Calculated properties

r²SCAN gives an O atom (bonded to 1 In and 2 Zn; 3.82 Å from the defect) at interstitial H (charge +1; as a hydroxyl; nearest metals Zn at 2.5 Å, Zn at 2.6 Å, Zn at 2.6 Å, In at 2.7 Å and In at 3.2 Å) in a-InGaZnO$_4$ at a low density of 5.24 g/cm³ (remark: not checked against measurements; a learned potential made the glass; includes a lasting rearrangement of the glass; without the cell's charged background, about 0.2 eV higher per unit of positive charge; with the core hole its sign may differ) an initial-state O 1s core-level binding energy shift relative to the O average in the defect-free film of -0.54 eV and an initial-state oxygen 1s core-electron binding energy minus that of the same atom without the defect of 0.05 eV.